Computed values

According to r2SCAN, the (110) facet of tetragonal BaCa2Mg (space group P4/mmm) (t_film = 8.3 Å) has a mean distance to the closest neighbouring atom of 3.563 Å, a height difference between the highest and lowest nuclei in the film of 6.507 Å and a minimum interatomic distance of 3.320 Å. At the PBEsol level, a (100) film of Au5Cu (about 10 Å thick, with Pd for the outermost Au) shows a mean distance to the closest neighbouring atom of 2.680 Å, an out-of-plane distance between the outermost atoms of 7.718 Å and a substituent–host nearest-neighbor distance in the film of 2.618 Å. At the r2SCAN level, the (0001) surface of Ta2W5 (space group R-3m) (19.3 Å film) shows a mean distance to the closest neighbouring atom of 2.685 Å, a height difference between the highest and lowest nuclei in the film of 18.00 Å and a minimum interatomic distance of 2.516 Å. According to r2SCAN, the (11-20) facet of rhombohedral SrRhF6 (space group R-3m) (t_film = 7.2 Å) has a mean distance to the closest neighbouring atom of 1.994 Å, a height difference between the highest and lowest nuclei in the film of 6.317 Å and a minimum interatomic distance of 1.873 Å. According to r2SCAN, the (11-20) surface of AgInSeTe (space group R3m) (6.7 Å film) has a mean distance to the closest neighbouring atom of 2.658 Å, a height difference between the highest and lowest nuclei in the film of 5.458 Å and a minimum interatomic distance of 2.570 Å. At the PBEsol level, the (100) surface of BaCuBiAs (space group P4/nmm) (10.9 Å film) shows a mean distance to the closest neighbouring atom of 2.776 Å, a height difference between the highest and lowest nuclei in the film of 9.128 Å and a minimum interatomic distance of 2.324 Å. At the PBEsol level, the (0001) surface of Au3SnBi3 (space group R-3) (11.3 Å film) shows a mean distance to the closest neighbouring atom of 2.889 Å, a height difference between the highest and lowest nuclei in the film of 9.237 Å and a minimum interatomic distance of 2.860 Å. According to PBEsol, a (001) film of WNiSi (about 10 Å thick (on the ordered crystal's own axes), with Mo for the outermost W) has a mean distance to the closest neighbouring atom of 2.343 Å, an out-of-plane distance between the outermost atoms of 9.166 Å and a substituent–host nearest-neighbor distance in the film of 2.431 Å. According to r2SCAN, the (11-20) facet of rhombohedral CoPtGe4 (space group R-3m) (t_film = 8.1 Å) has a mean distance to the closest neighbouring atom of 2.415 Å, a height difference between the highest and lowest nuclei in the film of 6.336 Å and a minimum interatomic distance of 2.344 Å. At the r2SCAN level, the (11-20) facet of trigonal ordered Hf0.75Ti0.25P (space group P3m1) (t_film = 9.0 Å) shows a mean distance to the closest neighbouring atom of 2.470 Å, a height difference between the highest and lowest nuclei in the film of 7.697 Å and a minimum interatomic distance of 2.330 Å. According to r2SCAN, the (11-20) surface of Y2SnC (space group R-3m) (5.4 Å film) has a mean distance to the closest neighbouring atom of 2.540 Å, a height difference between the highest and lowest nuclei in the film of 3.487 Å and a minimum interatomic distance of 2.318 Å. At the r2SCAN level, the (100) facet of tetragonal SnHg3Se4 (space group I-42m) (t_film = 12.5 Å) shows a mean distance to the closest neighbouring atom of 2.563 Å, a height difference between the highest and lowest nuclei in the film of 11.85 Å and a minimum interatomic distance of 2.463 Å. At the r2SCAN level, the (11-20) facet of hexagonal Sr2NiCuP2 (space group P-6m2) (t_film = 7.9 Å) shows a mean distance to the closest neighbouring atom of 2.458 Å, a height difference between the highest and lowest nuclei in the film of 6.182 Å and a minimum interatomic distance of 2.144 Å. According to r2SCAN, the (110) surface of Sr4AuGa (space group P4/mmm) (10.9 Å film) has a mean distance to the closest neighbouring atom of 3.213 Å, a height difference between the highest and lowest nuclei in the film of 8.393 Å and a minimum interatomic distance of 3.142 Å. At the r2SCAN level, the (100) facet of tetragonal Cu8P (space group I4/mmm) (t_film = 7.6 Å) shows a mean distance to the closest neighbouring atom of 2.404 Å, a height difference between the highest and lowest nuclei in the film of 6.177 Å and a minimum interatomic distance of 2.282 Å. At the r2SCAN level, the (100) facet of monoclinic PtGaS (space group P21) (t_film = 11.0 Å) shows a mean distance to the closest neighbouring atom of 2.351 Å, a height difference between the highest and lowest nuclei in the film of 9.343 Å and a minimum interatomic distance of 2.246 Å. According to r2SCAN, the (101) facet of tetragonal Sc2ZrGa2 (space group P4/mbm) (t_film = 12.3 Å) has a mean distance to the closest neighbouring atom of 2.764 Å, a height difference between the highest and lowest nuclei in the film of 11.70 Å and a minimum interatomic distance of 2.601 Å. At the PBEsol level, a (101) film of VCr4Al (about 8 Å thick, with manganese in place of the outermost chromium) (remark: doubtful) shows a mean distance to the closest neighbouring atom of 2.410 Å, an out-of-plane distance between the outermost atoms of 7.051 Å and a substituent–host nearest-neighbor distance in the film of 2.279 Å. At the r2SCAN level, the (100) facet of orthorhombic MgNiSn2 (space group Cmmm) (t_film = 11.5 Å) shows a mean distance to the closest neighbouring atom of 2.610 Å, a height difference between the highest and lowest nuclei in the film of 9.285 Å and a minimum interatomic distance of 2.577 Å. At the PBEsol level, a (11-20) film of Mn2ZnC (~8 Å thick, indexed on the ordered crystal's axes, outermost Mn replaced by Fe) shows a mean distance to the closest neighbouring atom of 2.035 Å, an out-of-plane distance between the outermost atoms of 7.119 Å and a substituent–host nearest-neighbor distance in the film of 1.802 Å. At the r2SCAN level, the (11-20) facet of rhombohedral BaPt2In (space group R-3m) (t_film = 4.6 Å) shows a mean distance to the closest neighbouring atom of 2.753 Å, a height difference between the highest and lowest nuclei in the film of 2.698 Å and a minimum interatomic distance of 2.607 Å. At the HSE06 level, the (010) surface of KAsF6 (space group C2/m) (11.5 Å film) shows a mean distance to the closest neighbouring atom of 1.842 Å, a height difference between the highest and lowest nuclei in the film of 10.36 Å and a minimum interatomic distance of 1.720 Å. At the r2SCAN level, the (001) facet of orthorhombic Au4Ag3 (space group Immm) (t_film = 10.0 Å) shows a mean distance to the closest neighbouring atom of 2.844 Å, a height difference between the highest and lowest nuclei in the film of 8.530 Å and a minimum interatomic distance of 2.837 Å. According to r2SCAN, the (101) facet of tetragonal HfV2Ga4 (space group I4/mmm) (t_film = 4.0 Å) has a mean distance to the closest neighbouring atom of 2.491 Å, a height difference between the highest and lowest nuclei in the film of 2.441 Å and a minimum interatomic distance of 2.158 Å.